- NbB contact on GaN(000$\bar{1}$): r²SCAN with HSE06 band edges (remark: this method failed its lab check) n-type SBH 0.16 eV, p-type SBH 3.00 eV
- RhTe contact on Si(100): r²SCAN with HSE06 band edges (remark: this method failed its lab check) n-type SBH 0.60 eV, p-type SBH 0.52 eV
- crystalline TiC/a-Al$_{2}$O$_{3}$, with 4.5 interfacial O atoms per nm²: r2SCAN (remark: a learned potential made the glass) vacuum work function of the electrode cleaved from the insulator 4.636 eV
- P$\bar{3}$m1 PtSe$_{2}$(0001) on top of P$\bar{3}$m1 SrMg$_{2}$As$_{2}$(0001): r²SCAN+rVV10 (remark: this method failed a lab check: work of separation) separation work 0.54 J m⁻²